{"compound": "AcBi", "space_group": "Fm-3m", "system": "temperature: 300, mass of: Bi, mass: 74.9", "method": "Boltzmann equation in PET-OMat, on a structure that the potential relaxed and DFT didn't, with Bi's mass set to 74.9", "remark": "without scattering by electrons; metallic, and in good metals electrons carry most of the heat; the lattice part leaves out scattering by electrons, so may be too high", "mean lattice thermal conductivity at 300 K by the Boltzmann equation in a learned potential, with one element's mass changed [W/(m K)]": 9.51, "lattice thermal conductivity in its best direction at 300 K by the Boltzmann equation in a learned potential, with one element's mass changed [W/(m K)]": 9.51, "lattice thermal conductivity in its worst direction at 300 K by the Boltzmann equation in a learned potential, with one element's mass changed [W/(m K)]": 9.51, "mean lattice thermal conductivity with one isotope of each element at 300 K by the Boltzmann equation in a learned potential, with one element's mass changed [W/(m K)]": 9.51, "lattice thermal conductivity along a at 300 K by the Boltzmann equation in a learned potential, with one element's mass changed [W/(m K)]": 9.51, "lattice thermal conductivity along b at 300 K by the Boltzmann equation in a learned potential, with one element's mass changed [W/(m K)]": 9.51}